Calculated properties

Compound & Space group & System & Functional & Remark & Result \\
\hline
Ti2MnFe & P4/mmm, #123 & +2.25% (001) biaxial strain & PBE & - & density of states within about 0.2 eV of the Fermi level 0.634 states/eV per atom; mean Fermi velocity 3.805 10⁵ m/s; spin polarisation near the Fermi level -51.32 %; largest spin moment on one atom 0.799 μB; energy relative to the unstrained cell 15.40 meV/atom; mean in-plane stress, positive in tension 8.051 GPa \\
Mn3ZnN & Pm-3m, #221 & - & PET-OMat-S (machine-learned potential) & - & formation energy -0.27 eV/atom \\
rhombohedral lanthanum iron oxide & R-3c, #167 & (0001)-plane biaxial strain: -4.5%, cell clamped out of plane & CHGNet 0.3.0 (machine-learned potential) & - & energy relative to the unstrained cell 63.73 meV/atom; mean in-plane stress, positive in tension -21.73 GPa \\
IrCo2Pt & C2/m & - & PBEsol & - & formation energy 0.04 eV/atom \\
chalcostibite-type copper antimony diselenide & - & +2.4% (010) biaxial strain & PBE & - & longest distance from Se to its first shell of neighbours 2.766 Å; strain normal to the (010) plane -1.330 % \\
WC-type tantalum monoarsenide & - & +3% (0001) biaxial strain & PBE & - & lowest optical phonon at the zone centre (negative if imaginary) 229.6 cm⁻¹ \\
SnGe5 & Imm2, #44 & +1.6% (100) biaxial strain & rev-vdW-DF2 & - & volume 26.8 Å³/atom \\
ordered Mg0.5Zn0.5O & R-3m, #166 & -3% strain along the [0001] axis, no transverse cell relaxation & PBEsol+D3(BJ) & - & energy relative to the unstrained cell 9.128 meV/atom; uniaxial stress, positive in tension -10.79 GPa \\
RuCu3 & Pmmm & - & PET-OMat-S (machine-learned potential) & without LO-TO splitting & highest zone-center phonon 236 cm-1 \\
ordered MoS1.75Se0.25 & P3m1, #156 & external pressure of 1 GPa & optB88-vdW & - & calculated smallest direct gap 1.258 eV \\
GeTi2O6 & C2, #5 & - & SevenNet-l3i5 (machine-learned potential) & - & lowest optical phonon at the zone centre (negative if imaginary) 67.01 cm⁻¹ \\
GaB3N2P2 & Pmm2 & - & rVV10 & - & volume 14.0 Å³/atom \\